Within DFT (r2SCAN), AlB2 (No. 191) is found to have a spread of the SC gap Δ(k) over the FS (r2SCAN, incl. any SOC correction) of 98 %, a London magnetic penetration depth of the defect-free crystal (r2SCAN plus any SOC correction) of 26 nm, a clean-limit coherence length (r2SCAN, with any SOC correction) of 535 nm, a λ⟨ω²⟩ (r2SCAN, with any SOC correction) of 1621 meV² and an electron-phonon-coupling-weighted log-average phonon energy of 47.4 meV.
Nb2CS MAX phase (P63/mmc) was studied in DFT (r2SCAN), where its spread of the SC gap Δ(k) over the FS (r2SCAN, incl. any SOC correction) equals 25 %, its London magnetic penetration depth of the defect-free crystal (r2SCAN plus any SOC correction) equals 55 nm, its clean-limit coherence length (r2SCAN, with any SOC correction) equals 31 nm, its electron–phonon coupling constant times mean square phonon energy equals 712 meV² and its Allen-Dynes logarithmic average frequency ωln (r2SCAN, any SOC correction included) equals 19.7 meV.
Within DFT (r2SCAN), Sc3Ti5N8 (R-3m) is found to have a spread of the SC gap Δ(k) over the FS (r2SCAN, incl. any SOC correction) of 61 %, a London magnetic penetration depth of the defect-free crystal (r2SCAN plus any SOC correction) of 47 nm, a clean-limit coherence length (r2SCAN, with any SOC correction) of 134 nm, a λ⟨ω²⟩ (r2SCAN, with any SOC correction) of 1037 meV², an Allen-Dynes logarithmic average frequency ωln (r2SCAN, any SOC correction included) of 34.1 meV and a depairing current density Jd of the defect-free crystal of 34.7 MA/cm².
Within DFT (r2SCAN), LiCa2Al3 (R-3m) is found to have a spread of the SC gap Δ(k) over the FS (r2SCAN, incl. any SOC correction) of 55 %, a London magnetic penetration depth of the defect-free crystal (r2SCAN plus any SOC correction) of 49 nm, a clean-limit coherence length (r2SCAN, with any SOC correction) of 479 nm, a λ⟨ω²⟩ (r2SCAN, with any SOC correction) of 275 meV² and an Allen-Dynes logarithmic average frequency ωln (r2SCAN, any SOC correction included) of 21.6 meV.
Y2MgCu2 (P4/mbm) was studied in DFT (r2SCAN), where its spread of the SC gap Δ(k) over the FS (r2SCAN, incl. any SOC correction) equals 46 %, its London magnetic penetration depth of the defect-free crystal (r2SCAN plus any SOC correction) equals 63 nm, its clean-limit coherence length (r2SCAN, with any SOC correction) equals 88 nm, its electron–phonon coupling constant times mean square phonon energy equals 126 meV² and its Allen-Dynes logarithmic average frequency ωln (r2SCAN, any SOC correction included) equals 10.4 meV.
Within DFT (r2SCAN), Ti4C3O (No. 166) is found to have a spread of the SC gap Δ(k) over the FS (r2SCAN, incl. any SOC correction) of 55 %, a London magnetic penetration depth of the defect-free crystal (r2SCAN plus any SOC correction) of 66 nm, a clean-limit coherence length (r2SCAN, with any SOC correction) of 50 nm, a λ⟨ω²⟩ (r2SCAN, with any SOC correction) of 1236 meV² and an Allen-Dynes logarithmic average frequency ωln (r2SCAN, any SOC correction included) of 36.2 meV.
Within DFT (r2SCAN), Ti4ON3 (Pm-3m) is found to have a spread of the SC gap Δ(k) over the FS (r2SCAN, incl. any SOC correction) of 46 %, a London magnetic penetration depth of the defect-free crystal (r2SCAN plus any SOC correction) of 38 nm, a clean-limit coherence length (r2SCAN, with any SOC correction) of 16 nm, a λ⟨ω²⟩ (r2SCAN, with any SOC correction) of 1257 meV² and an electron-phonon-coupling-weighted log-average phonon energy of 24.9 meV.
rock-salt TiN (Fm-3m) was studied in DFT (r2SCAN), where its spread of the SC gap Δ(k) over the FS (r2SCAN, incl. any SOC correction) equals 36 %, its London magnetic penetration depth of the defect-free crystal (r2SCAN plus any SOC correction) equals 33 nm, its clean-limit coherence length (r2SCAN, with any SOC correction) equals 49 nm, its λ⟨ω²⟩ (r2SCAN, with any SOC correction) equals 1271 meV², its Allen-Dynes logarithmic average frequency ωln (r2SCAN, any SOC correction included) equals 33.6 meV and its depairing current density Jd of the defect-free crystal equals 187.2 MA/cm².
Within DFT (r2SCAN), La2Al2Ge3 (No. 12) is found to have a spread of the SC gap Δ(k) over the FS (r2SCAN, incl. any SOC correction) of 39 %, a London magnetic penetration depth of the defect-free crystal (r2SCAN plus any SOC correction) of 103 nm, a clean-limit coherence length (r2SCAN, with any SOC correction) of 111 nm, a λ⟨ω²⟩ (r2SCAN, with any SOC correction) of 192 meV² and an Allen-Dynes logarithmic average frequency ωln (r2SCAN, any SOC correction included) of 14.0 meV.
Pd2CuSi4 (No. 166) was studied in DFT (r2SCAN), where its spread of the SC gap Δ(k) over the FS (r2SCAN, incl. any SOC correction) equals 55 %, its London magnetic penetration depth of the defect-free crystal (r2SCAN plus any SOC correction) equals 43 nm, its clean-limit coherence length (r2SCAN, with any SOC correction) equals 89 nm, its λ⟨ω²⟩ (r2SCAN, with any SOC correction) equals 300 meV² and its Allen-Dynes logarithmic average frequency ωln (r2SCAN, any SOC correction included) equals 11.7 meV.
Within DFT (r2SCAN), Li5CuAl2 (No. 55) is found to have a spread of the SC gap Δ(k) over the FS (r2SCAN, incl. any SOC correction) of 59 %, a London magnetic penetration depth of the defect-free crystal (r2SCAN plus any SOC correction) of 49 nm, a clean-limit coherence length (r2SCAN, with any SOC correction) of 533 nm, a λ⟨ω²⟩ (r2SCAN, with any SOC correction) of 331 meV² and an Allen-Dynes logarithmic average frequency ωln (r2SCAN, any SOC correction included) of 19.0 meV.
Within DFT (r2SCAN), Li3TiIn4 (No. 123) is found to have a spread of the SC gap Δ(k) over the FS (r2SCAN, incl. any SOC correction) of 70 %, a London magnetic penetration depth of the defect-free crystal (r2SCAN plus any SOC correction) of 53 nm, a clean-limit coherence length (r2SCAN, with any SOC correction) of 560 nm, a λ⟨ω²⟩ (r2SCAN, with any SOC correction) of 153 meV² and an Allen-Dynes logarithmic average frequency ωln (r2SCAN, any SOC correction included) of 10.4 meV.
Within DFT (r2SCAN), Sc2TcGe2 (No. 127) is found to have a spread of the SC gap Δ(k) over the FS (r2SCAN, incl. any SOC correction) of 100 %, a London magnetic penetration depth of the defect-free crystal (r2SCAN plus any SOC correction) of 82 nm, a clean-limit coherence length (r2SCAN, with any SOC correction) of 147 nm, a λ⟨ω²⟩ (r2SCAN, with any SOC correction) of 198 meV² and an electron-phonon-coupling-weighted log-average phonon energy of 10.7 meV.
Within DFT (r2SCAN), Sc2NiGaGe5 (No. 38) is found to have a spread of the SC gap Δ(k) over the FS (r2SCAN, incl. any SOC correction) of 50 %, an intrinsic London penetration depth of 54 nm, a clean-limit coherence length (r2SCAN, with any SOC correction) of 591 nm, a λ⟨ω²⟩ (r2SCAN, with any SOC correction) of 166 meV² and an Allen-Dynes logarithmic average frequency ωln (r2SCAN, any SOC correction included) of 16.2 meV.
Within DFT (r2SCAN), Mo2Si (No. 140) is found to have a spread of the SC gap Δ(k) over the FS (r2SCAN, incl. any SOC correction) of 37 %, a London magnetic penetration depth of the defect-free crystal (r2SCAN plus any SOC correction) of 53 nm, a clean-limit coherence length (r2SCAN, with any SOC correction) of 71 nm, a λ⟨ω²⟩ (r2SCAN, with any SOC correction) of 368 meV² and an Allen-Dynes logarithmic average frequency ωln (r2SCAN, any SOC correction included) of 20.3 meV.
In3S4 (C2/m) was studied in DFT (r2SCAN), where its spread of the SC gap Δ(k) over the FS (r2SCAN, incl. any SOC correction) equals 29 %, its London magnetic penetration depth of the defect-free crystal (r2SCAN plus any SOC correction) equals 75 nm, its clean-limit coherence length (r2SCAN, with any SOC correction) equals 213 nm, its λ⟨ω²⟩ (r2SCAN, with any SOC correction) equals 210 meV² and its Allen-Dynes logarithmic average frequency ωln (r2SCAN, any SOC correction included) equals 14.7 meV.
ScTi2N2 (Immm) was studied in DFT (r2SCAN), where its spread of the SC gap Δ(k) over the FS (r2SCAN, incl. any SOC correction) equals 109 %, its London magnetic penetration depth of the defect-free crystal (r2SCAN plus any SOC correction) equals 61 nm, its clean-limit coherence length (r2SCAN, with any SOC correction) equals 86 nm, its λ⟨ω²⟩ (r2SCAN, with any SOC correction) equals 1069 meV² and its Allen-Dynes logarithmic average frequency ωln (r2SCAN, any SOC correction included) equals 38.4 meV.
Ti2VC3 (No. 71) was studied in DFT (r2SCAN), where its spread of the SC gap Δ(k) over the FS (r2SCAN, incl. any SOC correction) equals 58 %, its London magnetic penetration depth of the defect-free crystal (r2SCAN plus any SOC correction) equals 52 nm, its clean-limit coherence length (r2SCAN, with any SOC correction) equals 108 nm, its λ⟨ω²⟩ (r2SCAN, with any SOC correction) equals 1238 meV² and its Allen-Dynes logarithmic average frequency ωln (r2SCAN, any SOC correction included) equals 36.9 meV.
Within DFT (r2SCAN), ordered Zr0.25Ti0.75N (No. 65) is found to have a spread of the SC gap Δ(k) over the FS (r2SCAN, incl. any SOC correction) of 35 %, a London magnetic penetration depth of the defect-free crystal (r2SCAN plus any SOC correction) of 37 nm, a clean-limit coherence length (r2SCAN, with any SOC correction) of 39 nm, a λ⟨ω²⟩ (r2SCAN, with any SOC correction) of 1196 meV², an Allen-Dynes logarithmic average frequency ωln (r2SCAN, any SOC correction included) of 29.8 meV and a depairing current density Jd of the defect-free crystal of 190 MA/cm².
Within DFT (r2SCAN), Sc2InSe (No. 194) is found to have a spread of the SC gap Δ(k) over the FS (r2SCAN, incl. any SOC correction) of 118 %, a London magnetic penetration depth of the defect-free crystal (r2SCAN plus any SOC correction) of 81 nm, a clean-limit coherence length (r2SCAN, with any SOC correction) of 237 nm, a λ⟨ω²⟩ (r2SCAN, with any SOC correction) of 131 meV² and an Allen-Dynes logarithmic average frequency ωln (r2SCAN, any SOC correction included) of 8.3 meV.
Within DFT (r2SCAN), Zr4SiC2 (No. 63) is found to have a spread of the SC gap Δ(k) over the FS (r2SCAN, incl. any SOC correction) of 48 %, a London magnetic penetration depth of the defect-free crystal (r2SCAN plus any SOC correction) of 75 nm, a clean-limit coherence length (r2SCAN, with any SOC correction) of 396 nm, a λ⟨ω²⟩ (r2SCAN, with any SOC correction) of 562 meV² and an electron-phonon-coupling-weighted log-average phonon energy of 26.9 meV.
Within DFT (r2SCAN), MgTiNi (No. 129) is found to have a spread of the SC gap Δ(k) over the FS (r2SCAN, incl. any SOC correction) of 64 %, a London magnetic penetration depth of the defect-free crystal (r2SCAN plus any SOC correction) of 58 nm, a clean-limit coherence length (r2SCAN, with any SOC correction) of 158 nm, a λ⟨ω²⟩ (r2SCAN, with any SOC correction) of 253 meV², an Allen-Dynes logarithmic average frequency ωln (r2SCAN, any SOC correction included) of 17.0 meV and a Bc(0 K) of 28 mT.
MgTi4N5 (No. 71) was studied in DFT (r2SCAN), where its spread of the SC gap Δ(k) over the FS (r2SCAN, incl. any SOC correction) equals 59 %, its London magnetic penetration depth of the defect-free crystal (r2SCAN plus any SOC correction) equals 50 nm, its clean-limit coherence length (r2SCAN, with any SOC correction) equals 54 nm, its λ⟨ω²⟩ (r2SCAN, with any SOC correction) equals 1155 meV² and its Allen-Dynes logarithmic average frequency ωln (r2SCAN, any SOC correction included) equals 31.8 meV.
In2Ga (I4/mcm) was studied in DFT (r2SCAN), where its spread of the SC gap Δ(k) over the FS (r2SCAN, incl. any SOC correction) equals 20 %, its London magnetic penetration depth of the defect-free crystal (r2SCAN plus any SOC correction) equals 36 nm, its clean-limit coherence length (r2SCAN, with any SOC correction) equals 102 nm, its λ⟨ω²⟩ (r2SCAN, with any SOC correction) equals 80 meV² and its electron-phonon-coupling-weighted log-average phonon energy equals 4.7 meV.
Sc3Zr3N4 (No. 12) was studied in DFT (r2SCAN), where its spread of the SC gap Δ(k) over the FS (r2SCAN, incl. any SOC correction) equals 35 %, its London magnetic penetration depth of the defect-free crystal (r2SCAN plus any SOC correction) equals 84 nm, its clean-limit coherence length (r2SCAN, with any SOC correction) equals 174 nm, its λ⟨ω²⟩ (r2SCAN, with any SOC correction) equals 624 meV² and its Allen-Dynes logarithmic average frequency ωln (r2SCAN, any SOC correction included) equals 26.9 meV.
Within DFT (r2SCAN), ordered ScSe0.75S0.25 (No. 65) is found to have a spread of the SC gap Δ(k) over the FS (r2SCAN, incl. any SOC correction) of 76 %, a London magnetic penetration depth of the defect-free crystal (r2SCAN plus any SOC correction) of 69 nm, a clean-limit coherence length (r2SCAN, with any SOC correction) of 205 nm, a λ⟨ω²⟩ (r2SCAN, with any SOC correction) of 191 meV² and an Allen-Dynes logarithmic average frequency ωln (r2SCAN, any SOC correction included) of 15.3 meV.